TiTa2Mo (Immm, no. 71) | r²SCAN | 11 component of the elastic stiffness tensor in Voigt notation 297 GPa | 12 component of the elastic stiffness tensor in Voigt notation 141 GPa | 13 component of the elastic stiffness tensor in Voigt notation 134 GPa | 22 component of the elastic stiffness tensor in Voigt notation 276 GPa | 23 component of the elastic stiffness tensor in Voigt notation 130 GPa | 33 component of the elastic stiffness tensor in Voigt notation 296 GPa
Sn3Se2S2 (C2/m) | r2SCAN+rVV10 | 11 component of the elastic stiffness tensor in Voigt notation 33.1 GPa | 12 component of the elastic stiffness tensor in Voigt notation 16.3 GPa | 13 component of the elastic stiffness tensor in Voigt notation 5.7 GPa | 22 component of the elastic stiffness tensor in Voigt notation 70.0 GPa | 23 component of the elastic stiffness tensor in Voigt notation 17.6 GPa | 33 component of the elastic stiffness tensor in Voigt notation 41.4 GPa
C19H16O2 (P-1, no. 2) | r2SCAN+rVV10 | 44 component of the elastic stiffness tensor in Voigt notation 10.6 GPa | 55 component of the elastic stiffness tensor in Voigt notation 3.8 GPa | 66 component of the elastic stiffness tensor in Voigt notation 2.5 GPa | 14 component of the elastic stiffness tensor in Voigt notation 0.6 GPa | 15 component of the elastic stiffness tensor in Voigt notation -0.1 GPa | 16 component of the elastic stiffness tensor in Voigt notation 0.2 GPa
C5H3AgO3 (P2_1/c, no. 14) | r2SCAN+rVV10 | 46 component of the elastic stiffness tensor in Voigt notation -5.4 GPa
Ca3Mg5Si8O24 (P1, no. 1) | r²SCAN | 45 component of the elastic stiffness tensor in Voigt notation 0.1 GPa | 46 component of the elastic stiffness tensor in Voigt notation 0.5 GPa | 56 component of the elastic stiffness tensor in Voigt notation 6.1 GPa
V12AlSn3 (Pmmm, no. 47) | r²SCAN | 44 component of the elastic stiffness tensor in Voigt notation 62.5 GPa | 55 component of the elastic stiffness tensor in Voigt notation 60.0 GPa | 66 component of the elastic stiffness tensor in Voigt notation 58.4 GPa
MgNi2AsO6 (P1, no. 1) | r2SCAN+U | 44 component of the elastic stiffness tensor in Voigt notation 86.6 GPa | 55 component of the elastic stiffness tensor in Voigt notation 84.9 GPa | 66 component of the elastic stiffness tensor in Voigt notation 104 GPa | 14 component of the elastic stiffness tensor in Voigt notation -2.3 GPa | 15 component of the elastic stiffness tensor in Voigt notation 10.9 GPa | 16 component of the elastic stiffness tensor in Voigt notation 12.0 GPa
CsMnSb (P4/nmm, no. 129) | r2SCAN+rVV10 | 11 component of the elastic stiffness tensor in Voigt notation 52.7 GPa | 12 component of the elastic stiffness tensor in Voigt notation 4.4 GPa | 13 component of the elastic stiffness tensor in Voigt notation 14.7 GPa | 33 component of the elastic stiffness tensor in Voigt notation 30.9 GPa | 44 component of the elastic stiffness tensor in Voigt notation 9.8 GPa | 66 component of the elastic stiffness tensor in Voigt notation 23.2 GPa
C6H4AgN3O3 (P-1, no. 2) | r2SCAN+rVV10 | 24 component of the elastic stiffness tensor in Voigt notation 10.6 GPa | 25 component of the elastic stiffness tensor in Voigt notation 3.4 GPa | 26 component of the elastic stiffness tensor in Voigt notation 1.7 GPa | 34 component of the elastic stiffness tensor in Voigt notation 5.4 GPa | 35 component of the elastic stiffness tensor in Voigt notation 14.1 GPa | 36 component of the elastic stiffness tensor in Voigt notation 3.0 GPa
CuAuO2 (C2/m) | r²SCAN | 46 component of the elastic stiffness tensor in Voigt notation -4.9 GPa
BaCu6P2 (P4/mmm, no. 123) | r²SCAN | 11 component of the elastic stiffness tensor in Voigt notation 171 GPa | 12 component of the elastic stiffness tensor in Voigt notation 10.6 GPa | 13 component of the elastic stiffness tensor in Voigt notation 67.7 GPa | 33 component of the elastic stiffness tensor in Voigt notation 117 GPa | 44 component of the elastic stiffness tensor in Voigt notation 43.6 GPa | 66 component of the elastic stiffness tensor in Voigt notation 10.1 GPa
HfTiCN (R3m, no. 160) | r²SCAN | 11 component of the elastic stiffness tensor in Voigt notation 525 GPa | 12 component of the elastic stiffness tensor in Voigt notation 132 GPa | 13 component of the elastic stiffness tensor in Voigt notation 137 GPa | 33 component of the elastic stiffness tensor in Voigt notation 513 GPa | 44 component of the elastic stiffness tensor in Voigt notation 197 GPa | 14 component of the elastic stiffness tensor in Voigt notation 0.4 GPa